Computed values

[r2SCAN+rVV10] Ta2NiTe6 [C2/m] (remark: metallic, and in good metals electrons carry most of the heat): bulk over shear modulus = 2.63, longitudinal sound speed = 2.45 km/s, transverse sound speed = 1.23 km/s, mean sound speed = 1.38 km/s, Debye temperature = 137 K, minimum lattice thermal conductivity = 0.30 W/(m K)